Simulation summary

CCSD(T)//ωB97X-D3(BJ) predicts that the gas-phase dissociative ionization e⁻ + Zr(NH2)(NMe2) → Zr(NH2)⁺ + NMe2 + 2 e⁻ (remark: not checked against measurements; a ground state's spin is unsure) has a thermochemical threshold energy at 0 K of 10.03 eV. ωB97M-V//ωB97X-D3(BJ) gives the gas-phase ion-pair formation e⁻ + TiCp(NMe2) → Ti(NMe2)⁺ + Cp⁻ + e⁻ (remark: not checked against measurements) a thermochemical threshold energy at 0 K of 8.40 eV. r2SCAN-D4//ωB97X-D3(BJ) predicts that the polar dissociation of an isolated AlOCl2 molecule to AlCl2⁺ and O⁻ by electron impact (remark: not checked against measurements) has a thermochemical threshold energy at 0 K of 11.06 eV. B2GP-PLYP-D3(BJ)//ωB97X-D3(BJ) predicts that the gas-phase ion-pair formation e⁻ + GeMe2Et → GeMe2⁻ + C2H5⁺ + e⁻ (remark: not checked against measurements) has a thermochemical threshold energy at 0 K of 9.50 eV. r2SCAN-D4//ωB97X-D3(BJ) predicts that the gas-phase dissociative electron attachment e⁻ + MoCpMe(CO) → MoCpMe⁻ + CO (remark: not checked against measurements; a ground state's spin is unsure) has a thermochemical threshold energy at 0 K of 1.52 eV. r2SCAN-D4//ωB97X-D3(BJ) predicts that dissociative electron ionisation of an isolated TeF3 molecule giving neutral TeF2, F⁺ and 2 outgoing electrons (remark: not checked against measurements) has a thermochemical threshold energy at 0 K of 21.05 eV. CCSD(T)//ωB97X-D3(BJ) gives dissociative electron capture by ZrF2(OH) in the gas phase giving ZrF2 + OH⁻ (remark: not checked against measurements; a ground state's spin is unsure) a thermochemical threshold energy at 0 K of 4.04 eV. B2GP-PLYP-D3(BJ)//ωB97X-D3(BJ) predicts that gas-phase negative ion formation via e⁻ + RhF2 → RhF⁻ + F (remark: not checked against measurements; a ground state's spin is unsure) has a thermochemical threshold energy at 0 K of 3.10 eV. ωB97M-V//ωB97X-D3(BJ) predicts that gas-phase negative ion formation via e⁻ + InFCl2 → InCl2⁻ + F (remark: not checked against measurements) has a thermochemical threshold energy at 0 K of 1.18 eV. r2SCAN-D4//ωB97X-D3(BJ) gives the gas-phase dissociative ionization e⁻ + RhCp(OH2) → Rh(OH2) + Cp⁺ + 2 e⁻ (remark: not checked against measurements; a ground state's spin is unsure) a thermochemical threshold energy at 0 K of 11.75 eV. r2SCAN-D4//ωB97X-D3(BJ) predicts that the gas-phase dissociative ionization e⁻ + Al(NMe3) → Al + NMe3⁺ + 2 e⁻ (remark: not checked against measurements) has a thermochemical threshold energy at 0 K of 8.16 eV. CCSD(T)//ωB97X-D3(BJ) gives the gas-phase dissociative electron attachment e⁻ + InMePh → InMe + Ph⁻ (remark: not checked against measurements) a thermochemical threshold energy at 0 K of 0.42 eV.